At the HSE06 level, U₃ReO₁₂ in Im3̄m (remark: doubtful: it includes the strain energy of another functional's geometry) shows a formation energy from the elements of -2.7 eV/atom.